First-principles data

Formula; Symmetry; Functional; Electronic density of states near the Fermi level (within about 0.2 eV) [states/eV per atom]; Average vF [10⁵ m/s]; Electron spin polarization in an energy window around EF [%]; Voigt–Reuss–Hill shear modulus [GPa]; Hill-averaged Young's modulus [GPa]; Second-order elastic constant C11 [GPa]
Ni₂AuCu; P4mm; DFT-PBEsol; 1.169; 2.136; -60.85; 53.78; 147.5; 272.3